Computed values

We ran r²SCAN on an In atom (bonded to 6 O; 3.82 Å from the defect) at an O vacancy (charge 0; the missing O was bonded to 2 In and 1 Zn; nearest metals In at 1.6 Å, In at 1.7 Å, Zn at 2.2 Å, Ga at 3.2 Å and Zn at 3.3 Å) in low-density a-InGaZnO4 model with ρ = 5.24 g·cm⁻³ (remark: not checked against measurements; a learned potential made the glass; with the core hole its sign may differ) and found that its initial-state In 1s binding-energy shift (relative to its element's mean in the defect-free film) is 0.01 eV and its initial-state In 1s binding-energy shift (relative to the same atom without the defect) is 0.15 eV.